CdZnI3Br (P1) was studied in DFT (LDA), where its conduction-band effective mass equals 0.35 m_0.